First-principles data

## Mg2GaAl2InO8 in Cm, No. 8
DFT (PBEsol) results
effective mass of electrons: 0.29 mₑ

## Mg15Si in P-6m2, No. 187, neutral missing Mg atom (V_{Mg}) (site 4 of 5), 48-atom cell, Si-rich
OFR2 results
remark: doubtful: it includes the strain energy of another functional's geometry
formation enthalpy: 0.68 eV

## CrFe2AlC in P4/mmm, No. 123
PBEsol+DMFT results
maximum dynamically screened moment of a d shell in the paramagnetic state: 1.226 μ_B
max. instantaneous d moment: 2.272 μ_B

## Chevrel-phase Mo6BiSe8, substitutional Ti impurity at the Mo site (Ti_{Mo}), 1 in 12
MS-PBEl results
remark: doubtful: it includes the strain energy of another functional's geometry
ΔE_sub: -0.92 eV

## Hg4Ag2Pd3 in Fmm2, No. 42
DFT (r2SCAN) results
mean interatomic distance between palladium and its 12 nearest neighbouring atoms: 2.933 Å

## HfTiPdCu in P4mm, No. 99
hybrid DFT (HSE06) results
remark: doubtful
mean Fermi speed: 5.597 10⁵ m/s

## HfTa5Mo6 in Immm, No. 71, neutral Hf-on-Ta antisite (Hf_{Ta}) (site 1 of 3), 24-atom cell
hybrid DFT (HSE06) results
DOS within ~0.4 eV of EF: 0.855 states/eV per atom

## TiMo(1 0 0) surface in Pmmn, No. 59, 4.4 Å film
PET-OMat-S (machine-learned potential) results
surface energy per unit area: 2.03 J/m²

## ZnSi2O5(0 0 1) surface in Cmcm, No. 63, 4.9 Å film
mTASK results
VBM depth below vacuum: 7.29 eV

## In3Al3As4Sb2 in P2, No. 3, substitutional Mg impurity at the In site (Mg_{In}) (next to 2 As and 2 Sb), 1 in 6
DFT (r2SCAN) results
remark: doubtful
calculated max. energy gap near EF: 0.698 eV

## Ca2Mg10Al3Ga in C2
DFT (PBEsol) results
volume per atom: 23.3 Å^3/atom

## Zr3ZnIn2 in P4/mmm, No. 123
MACE-MPA-0 (machine-learned potential) results
Voigt–Reuss–Hill shear modulus: 44.66 GPa
Young's modulus (Voigt–Reuss–Hill average): 115.9 GPa
elastic stiffness constant C11: 142.2 GPa
elastic stiffness constant C12: 62.23 GPa
elastic stiffness constant C13: 79.90 GPa
elastic stiffness constant C33: 133.2 GPa

## AgBO2 (silver metaborate) in I-42d, No. 122, (1 1 0) surface, 4.9 Å film
SevenNet-l3i5 (machine-learned potential) results
surface energy per unit area: -0.04 J/m²

## BaPt3Cu2 in P6/mmm
r²SCAN+SOC results
DOS within ~0.4 eV of EF: 0.495 states/eV per atom

## TiNi2Al5 in I4/mmm, No. 139
DFT (PBEsol) results
DOS within ~0.2 eV of EF: 0.312 states/eV per atom
Voigt–Reuss–Hill shear modulus: 89.79 GPa
Young's modulus (Voigt–Reuss–Hill average): 219.7 GPa
elastic stiffness constant C11: 246.4 GPa
elastic stiffness constant C12: 58.40 GPa
elastic stiffness constant C13: 89.47 GPa

## Nb2VW in P4/mmm, No. 123, neutral missing Nb atom (Va_{Nb}), 32-atom cell
DFT (r2SCAN) results
remark: not the ground state; doubtful
DOS within ~0.4 eV of EF: 1.185 states/eV per atom